DFT results

At the DFT (PBEsol) level, the (111) facet of Mn3Ge (Pm-3m) (thickness t = 8.3 Å) (remark: doubtful) shows a magnetization M of 1.38 μ_B/atom.
At the MACE-MPA-0 (machine-learned potential) level, the (10-10) facet of wurtzite mercury telluride (P6_3mc) (thickness t = 12.0 Å) shows a surface energy γ of 0.08 J/m2.
At the DFT (PBEsol) level, P substituting for C (next to 1 In and 3 V) in InVC2 (R3m) (25% P) shows a cell length a of 3.526 Å, a lattice constant c of 17.26 Å, an average bond length at the dopant site (4 nearest neighbors) of 2.383 Å and a change in cell volume per atom of 13.57 %.
According to PET-MAD-S 1.6 (machine-learned potential), HfPtGe2 (Pmn2_1) has an E_f of -0.50 eV per atom.
At the DFT-LDA level, a neutral germanium vacancy defect (site 1 of 3) in Sn2Ge3Si7 (P3m1) (36 atoms per supercell, pure elements as reference) (remark: doubtful: it includes the strain energy of another functional's geometry) shows an E_form of 3.05 eV.
At the DFT (PBE) level, a neutral oxygen interstitial in ilmenite-type sodium niobate (40 atoms per supercell, pure elements as reference) (remark: doubtful: it includes the strain energy of another functional's geometry) shows an E_form of 1.04 eV.
At the LAK level, the (001) facet of galena (lead(II) sulfide) (Fm-3m) (thickness t = 8.9 Å) (remark: doubtful: it includes the strain energy of another functional's geometry) shows a surface energy γ of 0.28 J/m2.
At the DFT (PBEsol) level, Pb2ZrTiO6 (PZT 50/50) (R3m) shows a total (electronic + ionic) dielectric constant of 140.1. In experiments on PbZr0.5Ti0.5O3 (alloy), the static permittivity is 1800.
According to PET-OMat-S (machine-learned potential), a neutral gallium vacancy defect (site 1 of 2) in defect chalcopyrite manganese thiogallate (35 atoms per supercell, pure elements as reference) has an E_form of 3.83 eV.
According to DFT-LDA, the (100) facet of MnFeGe2 (P2_1) (thickness t = 4.6 Å) has a DOS within ~0.2 eV of EF of 0.718 states/eV per atom, a spin polarization ratio near the Fermi energy of -41.79 % and a largest local magnetic moment (spin contribution) of 3.030 μ_B.
According to HSE06@PBE, Zn2GeSiN4 (Pc) has a computed band-gap energy of 3.87 eV.
According to DFT-LDA, a bismuth-on-selenium substitution (next to 3 Cd and 1 Zn) in CdZnSSe (P3m1) (sublattice concentration 1/8) (remark: doubtful: the moment doesn't fit the electron count, so bands are partly filled on this k-mesh) has a total spin magnetic moment of the cell of 0.653 μ_B and a largest local magnetic moment (spin contribution) of 0.133 μ_B.